formula	symmetry	system	theory	result
U$_{3}$O$_{8}$	Cmmm, orthorhombic	(100) slab, film thickness 3.5 Å	PBEsol	largest spin moment on one atom 0.649 μB
D019 TiAl$_{3}$	-	-	PBEsol+DMFT	largest lasting moment of a d shell in the paramagnet 0.201 μB; largest instantaneous moment of a d shell 1.673 μB